The (100) surface of UCuPO [P4/nmm] (3.7 Å film) was studied in r²SCAN, where its vacuum work function equals 3.86 eV.
The (11-20) facet of Ba2Au3 [No. 166] (11.9 Å film) was studied in HSE, where its vacuum work function equals 2.75 eV.
Within rev-vdW-DF2, the (100) facet of Rh2Pt [No. 139] (9.5 Å film) is found to have a vacuum work function of 5.11 eV.
The (110) surface of Mg4Rh5Zn [P4/mmm] (4.3 Å film) was studied in GGA-PBEsol, where its vacuum work function equals 3.94 eV.
The (100) facet of Sc2ZrGa2 [No. 127] (11.4 Å film) was studied in HISS, where its vacuum work function equals 3.63 eV.
Within BEEF-vdW, the (100) facet of LaCo2Ga5 [No. 71] (4.0 Å film) is found to have a vacuum work function of 3.98 eV.
The (100) facet of La2Cr2CSi2 [No. 139] (9.9 Å film) was studied in r²SCAN, where its vacuum work function equals 3.02 eV.
The (100) facet of CaPdZn2Ge [No. 44] (8.3 Å film) was studied in TASK, where its vacuum work function equals 3.07 eV.
Within HSE12s, the (010) facet of Sc7Co2S2 [No. 44] (6.8 Å film) is found to have a vacuum work function of 3.79 eV.
Within HSE, the (100) facet of FeCo5Zn2 [No. 139] (3.9 Å film) (remark: doubtful: the cells may be in different spin or electronic states, so their differences needn't come from the stated change) is found to have a vacuum work function of 4.27 eV.
The (311) facet of chromium [No. 229] (4.7 Å film) was studied in GGA-PBEsol (remark: doubtful), where its vacuum work function equals 3.98 eV. As measured, Cr (Im-3m) has a work function of 4.51 eV.
Within GGA-PBEsol, the (001) surface of HfW2TiO8 [Immm] (6.9 Å film) is found to have a vacuum work function of 5.23 eV.
The (100) facet of Cs2TcBr4I2 [No. 139] (3.9 Å film) was studied in rev-vdW-DF2, where its vacuum work function equals 5.31 eV.
The (010) facet of Y2Rh2Zn [No. 15] (8.0 Å film) was studied in WC, where its vacuum work function equals 2.87 eV.
The (010) facet of SrAg2GaSn [No. 44] (4.5 Å film) was studied in HSE, where its vacuum work function equals 3.50 eV.
Within HSE, the (010) facet of Sc6As5Se [No. 12] (17.2 Å film) is found to have a vacuum work function of 3.84 eV.
Within r2SCAN+SOC, a 2D sheet of NbMo2Se4Te2 is found to have a vacuum work function of 5.26 eV.
The (110) facet of Nb2MoNi [No. 123] (9.1 Å film) was studied in GGA-PBEsol, where its vacuum work function equals 4.58 eV.
The (101) facet of Ta4CoSi [No. 124] (7.7 Å film) was studied in HISS, where its vacuum work function equals 4.33 eV.
Within GGA-PBEsol, the (100) facet of SrLa4Te5 [No. 139] (9.1 Å film) is found to have a vacuum work function of 2.82 eV.
The (110) facet of Zr4WZn3 [No. 123] (4.7 Å film) was studied in r2SCAN+SOC, where its vacuum work function equals 4.02 eV.
The (001) facet of Au5Ag2In3 [No. 15] (5.2 Å film) was studied in HSE, where its vacuum work function equals 4.24 eV.
Within HSE, the (100) surface of Mg3IrCu [Cmcm] (8.9 Å film) is found to have a vacuum work function of 3.68 eV.
The (10-10) facet of Sc2ZrO [No. 194] (8.2 Å film) was studied in HSE, where its vacuum work function equals 2.72 eV.
Within r2SCAN+rVV10+SOC, the (110) facet of BaCd2 [No. 74] (11.0 Å film) is found to have a vacuum work function of 2.94 eV.
Within HSE, the (10-10) facet of MnNiSn [No. 194] (11.2 Å film) is found to have a vacuum work function of 4.54 eV.
The (10-10) facet of RhAl2 [No. 189] (12.3 Å film) was studied in r²SCAN, where its vacuum work function equals 4.65 eV.
Within HSE, the (11-20) facet of Ti4SiC2Sb [No. 187] (4.7 Å film) is found to have a vacuum work function of 3.68 eV.
Within HISS+SOC, a 2D sheet of Hf2ZrNbS8 [No. 6] (1 layer) is found to have a vacuum work function of 5.47 eV.
The (0001) surface of Sc4Co2Au [R-3m] (7.1 Å film) was studied in r2SCAN+rVV10, where its vacuum work function equals 2.78 eV.
The (001) facet of YbNiGa [No. 62] (3.7 Å film) was studied in HSE, where its vacuum work function equals 2.64 eV.
The (10-11) facet of Ba3Sr2In4 [No. 164] (18.4 Å film) was studied in optPBE-vdW, where its vacuum work function equals 2.62 eV.